Calculated properties

YAcPuO6 (P-31c, No. 163); r2SCAN+U; magnetisation 0.16 T
C14H42CdN4O16 (C2, No. 5); r2SCAN+rVV10 shifted to the HSE06 gap; onset of direct absorption at 1 per μm 6.42 eV; theoretical onset above band gap 0.20 eV; onset of direct absorption at 10 per μm 6.48 eV; direct absorption at 589 nm 0.00 per μm; efficiency of an ideal solar cell 0.5 μm thick by direct absorption 0.0 %
NaTlAs2O6 (C2/c, No. 15); DFT-r2SCAN; field gradient Vzz (Na) -2.21 ×10²¹ V/m²; field gradient's asymmetry (Na) 0.11; quadrupole coupling size (Na) 5.55 MHz; highest NQR line (Na) 2.78 MHz; field gradient Vzz (Tl) 3.23 ×10²¹ V/m²; field gradient's asymmetry (Tl) 0.61
Ca3Th2HfP6 (C2/m); DFT-r2SCAN; electron mass (along b) 0.24 m_e; electron mass (at 11° from [101]) 0.25 m_e; electron mass (at 11° from [10−1]) 0.33 m_e
Na2U2PuSe6 (C2/m); r2SCAN+rVV10; mean Bader charge (Na) 0.86 e; mean Bader charge (U) 1.92 e; mean Bader charge (Pu) 1.72 e; mean Bader charge (Se) -1.21 e
Ni2MnCl6 (C2/m, No. 12); r2SCAN+U+rVV10; field gradient Vzz (Ni) -0.40 ×10²¹ V/m²; field gradient's asymmetry (Ni) 0.39; quadrupole coupling size (Ni) 1.56 MHz; highest NQR line (Ni) 0.802 MHz; field gradient Vzz (Mn) 1.08 ×10²¹ V/m²; field gradient's asymmetry (Mn) 0.85
LaMgAl (P6_3mc, No. 186); DFT-r2SCAN; permittivity at 633 nm (ε1) 4.0; permittivity at 633 nm (ε2) 21
CsPuF5 (C2/c, No. 15); r2SCAN+U; theoretical band gap 2.05 eV
C11H12N2O4S (P-1); r2SCAN+rVV10 shifted to the HSE06 gap; onset of direct absorption at 1 per μm 3.90 eV; theoretical onset above band gap 0.07 eV; onset of direct absorption at 10 per μm 4.13 eV; direct absorption at 589 nm 0.00 per μm; efficiency of an ideal solar cell 0.5 μm thick by direct absorption 0.1 %
CsAg(BF4)2 (R-3, No. 148); DFT-r2SCAN; volume 15.8 Å³/atom
V3WS6 (P6_322, No. 182); DFT-r2SCAN; energy of formation -0.95 eV/atom
tetragonal spinel CoMn2O4; r2SCAN+U shifted to the HSE06 gap; theoretical onset above band gap 0.03 eV; onset of direct absorption at 10 per μm 3.25 eV; direct absorption at 589 nm 0.00 per μm; efficiency of an ideal solar cell 0.5 μm thick by direct absorption 8.1 %
Sc2TiB6 (P6/mmm, No. 191); DFT-r2SCAN; shear modulus 224 GPa; Young's modulus 498 GPa; Poisson ratio 0.11; density 3.93 g/cm³; hydrostatic bulk modulus 213 GPa; universal anisotropy index 0.12
Cs3PtP2 (C2/c, No. 15); r2SCAN+rVV10; mean Bader basin volume (Cs) 37.2 Å³; mean Bader basin volume (Pt) 35.0 Å³; mean Bader basin volume (P) 28.3 Å³
Sr2YCu2NbO8 (P4/mmm); DFT-HSE06; sizes of the largest moments within atomic spheres (Cu) 0.69 μB
Tl2TcCl4F2 (C2/m, No. 12); r2SCAN+rVV10; electrons per atom (filled shells, Cl 3p) 5.3; band centre from the valence band top (filled shells, Cl 3p) -2.48 eV; electrons per atom (filled shells, F 2p) 5.6; band centre from the valence band top (filled shells, F 2p) -3.85 eV
LaMgAgSn2 (I-4m2, No. 119); DFT-r2SCAN; quadrupole coupling size (Mg) 3.22 MHz; highest NQR line (Mg) 0.966 MHz; field gradient Vzz (Ag) -2.21 ×10²¹ V/m²; field gradient's asymmetry (Ag) 0.00; field gradient Vzz (Sn) 14.6 ×10²¹ V/m²; field gradient's asymmetry (Sn) 0.57
Cu5SnP (P4/mmm, No. 123); DFT-r2SCAN; states at the Fermi level 0.25 per eV per atom
O3-LiTiS2; DFT-r2SCAN; nearest neighbours (Ti–S) 2.48 Å; nearest neighbours (Li–S) 2.59 Å
AgSnSe2 (P4/mmm), 119Sn Mössbauer spectrum; DFT-r2SCAN; isomer shift against CaSnO3 or SnO2 (Sn) 3.04 mm/s; quadrupole splitting (Sn) 0.45 mm/s; field gradient Vzz (Sn) -5.43 ×10²¹ V/m²; field gradient's asymmetry (Sn) 0.00
Rb2LiFeAs2 (Ibam, No. 72); r2SCAN+rVV10; volume 25.5 Å³/atom
RbRhUS3 (Cmcm, No. 63); DFT-r2SCAN; field gradient Vzz (Rb) 4.37 ×10²¹ V/m²; field gradient's asymmetry (Rb) 0.30; quadrupole coupling size (Rb) 14.1 MHz; highest NQR line (Rb) 7.15 MHz; field gradient Vzz (Rh) -11.5 ×10²¹ V/m²; field gradient's asymmetry (Rh) 0.94
La2SbO2 (I4/mmm, No. 139); DFT-r2SCAN; quadrupole coupling size (Sb) 472 MHz; highest NQR line (Sb) 142 MHz; field gradient Vzz (O) 0.67 ×10²¹ V/m²; field gradient's asymmetry (O) 0.00; quadrupole coupling size (O) 0.416 MHz; highest NQR line (O) 0.125 MHz
SrRhPdSb2 (P4/nmm, No. 129); DFT-r2SCAN; colour CIELAB (L*) 73; colour CIELAB (a*) 5; colour CIELAB (b*) 19; colour CIELAB (C*) 19